First-principles data

substitutional Cl on the Co sublattice at the Σ9 (221)[1-10] symmetric tilt boundary of CaF2-type CoSi2, solute on the Co site 1.4 Å away from the interface plane, boundary area of 1.27 nm² per solute atom; r2SCAN (remark: not checked against measurements); segregation energy relative to a substitutional site in bulk CoSi2 (negative = favorable segregation): 0.48 eV
substitutional C at a Si site of the coincidence interface joining Si-terminated CoSi2(111) to two graphene layers, substitution at the most compressed Si site, coverage one solute per 1.10 nm², 3:7 surface-cell coincidence, twist 10.9°, graphene strained 0.1%/0.1%; r2SCAN+rVV10 (remark: not checked against measurements; an idealized interface, with no sites tried inside the graphene); segregation energy relative to a substitutional site in bulk CoSi2 (negative = favorable segregation): -0.62 eV
Mn substituted on the Co sublattice at the Si-terminated CoSi2(111) ‖ Ta-terminated WC-type TaN(0001) coincidence interface, solute occupying an Co site 1.8 Å from the interface plane, one per 0.86 nm², surface cells matched 7:12, rotated by 10.9°, TaN strained -2.2% and -2.2%; r2SCAN (remark: not checked against measurements; an idealized interface, with no sites tried inside the TaN); segregation energy relative to a substitutional site in bulk CoSi2 (negative = favorable segregation): -0.63 eV
Cu occupying an interfacial Si site in the coincidence-matched Si-terminated CoSi2(111)/Ru(0001) heterostructure, one impurity atom per 0.86 nm², near-coincidence match of 7:13 surface cells, in-plane rotation 5.2°, misfit accommodated by straining the ruthenium 2% and 2%; PBEsol (remark: not checked against measurements; an idealized interface, with no sites tried inside the Ru); ΔE_seg for the lowest-energy segregation site, bulk CoSi2 substitutional reference (negative = attractive): -0.43 eV
P replacing Si at the CoSi2(111)/w-AlN(000-1) coincidence interface (Si-terminated CoSi2, N-terminated AlN), solute occupying an Si site 2.6 Å from the interface plane, one per 1.10 nm², surface cells matched 9:13, rotated by 13.9°, AlN strained 0.7% and 0.7%; r2SCAN (remark: not checked against measurements; an idealized interface, with no sites tried inside the AlN); segregation energy relative to a substitutional site in bulk CoSi2 (negative = favorable segregation): 0.01 eV